SnPbTeO₆ (P3̄1c) | DFT (r2SCAN) | electron density of states mass: 0.45 m_e | effective density of conduction states at 300 K: 7.6e+18 per cm³ | distance to the next conduction band: 0.81 eV | hole mass: 0.73 m_e | hole density of states mass: 1.2 m_e | effective density of valence states at 300 K: 3.1e+19 per cm³
Au₁₁CuCa (C2/m) | DFT (r2SCAN) | field gradient Vzz (Ca): 0.45 ×10²¹ V/m² | field gradient's asymmetry (Ca): 0.57 | quadrupole coupling size (Ca): 0.448 MHz | highest NQR line (Ca): 0.093 MHz | field gradient Vzz (Cu): 2.81 ×10²¹ V/m² | field gradient's asymmetry (Cu): 0.90
ZrMnO₃ (R3̄) | r2SCAN+U | quadrupole coupling size (Zr): 29.5 MHz | highest NQR line (Zr): 8.84 MHz | field gradient Vzz (O): -2.13 ×10²¹ V/m² | field gradient's asymmetry (O): 0.85 | quadrupole coupling size (O): 1.32 MHz | highest NQR line (O): 0.358 MHz
RbCsGeCl₄ (I4mm) | hybrid DFT (HSE06) | calculated band gap: 2.1 eV
YLa₃Cs₄O₈ (R3̄m) | DFT (r2SCAN) | electron density of states mass: 0.91 m_e | effective density of conduction states at 300 K: 2.2e+19 per cm³ | distance to the next conduction band: 0.00 eV | hole mass: 1.9 m_e | hole density of states mass: 4.0 m_e | effective density of valence states at 300 K: 2e+20 per cm³
K₂ZrB₂O₆ (R3̄m) | DFT (r2SCAN) | electrons per atom (filled shells, K 3p): 6.0 | band centre from the valence band top (filled shells, K 3p): -11.96 eV | electrons per atom (filled shells, Zr 4d): 1.8 | band centre from the valence band top (filled shells, Zr 4d): -3.95 eV | electrons per atom (filled shells, B 2p): 1.0 | band centre from the valence band top (filled shells, B 2p): -4.59 eV
Sn₃La₅ (I4/mcm) | DFT (r2SCAN) | states at the Fermi level per eV per atom of its element (La 5d): 1.06 | states at the Fermi level per eV per atom of its element (La 4f): 0.078 | states at the Fermi level per eV per atom of its element (Sn 5s): 0.016 | states at the Fermi level per eV per atom of its element (Sn 5p): 0.17
MgSc2Hf3N6 (C2/m) | DFT (r2SCAN) | volume: 11 Å³ per atom